Within MS0, V7Ge in Pm-3, No. 200 is found to have an electronic density of states near the Fermi level (within about 0.4 eV) of 1.008 states/eV per atom.
Ti4Si2CdSb5 in Amm2 (middle pair) was studied in TM, where its electronic density of states near the Fermi level (within about 0.4 eV) equals 0.578 states/eV per atom.
Within DFT (r2SCAN), a neutral nickel vacancy (site 2 of 3) in FeNi7 in P4/mmm, No. 123 (32-atom cell) is found to have an electronic density of states near the Fermi level (within about 0.4 eV) of 0.926 states/eV per atom, a spin polarization near the Fermi level of -69.07 %, a total magnetization of the cell of 31.41 μ_B and a highest spin magnetic moment among all atomic sites of 3.192 μ_B.
Within r²SCAN+SOC, a tungsten atom occupying an yttrium lattice site in tetragonal YC2 in I4/mmm, No. 139 (1 in 16) is found to have an electronic density of states near the Fermi level (within about 0.4 eV) of 0.246 states/eV per atom.